Simulation summary

According to r2SCAN+D3(BJ)-ATM+SOC, ordered In0.125Ga0.875As0.125P0.875 (Pm) (pair in the middle configuration) (remark: doubtful: it includes the strain energy of another functional's geometry) has an interaction energy of the pair (negative for attraction) of 0.095 eV.